{"compound": "orthorhombic Pt1 Sc1 Zn1", "space_group": "Cmcm", "method": "r2SCAN", "field gradient Vzz (Sc) [×10²¹ V/m²]": 1.96, "field gradient's asymmetry (Sc)": 0.22, "quadrupole coupling size (Sc) [MHz]": 10.4, "highest NQR line (Sc) [MHz]": 2.22, "field gradient Vzz (Zn) [×10²¹ V/m²]": 8.48, "field gradient's asymmetry (Zn)": 0.35}
{"compound": "monoclinic Cs1 H4 N1 O1", "space_group": "C2/m", "method": "r2SCAN+rVV10", "mean Bader basin volume (Cs) [Å³]": 35.6, "mean Bader basin volume (O) [Å³]": 18.6, "mean Bader basin volume (N) [Å³]": 18.8, "mean Bader basin volume (H) [Å³]": 3.0}
{"compound": "monoclinic Cr3 K1 O8", "space_group": "C2/m", "method": "HSE06", "sizes of the largest moments within atomic spheres (Cr) [μB]": 2.36}
{"compound": "monoclinic Al1 Au2 Pd8", "space_group": "C2/m", "method": "r2SCAN", "states at the Fermi level [per eV per atom]": 0.85}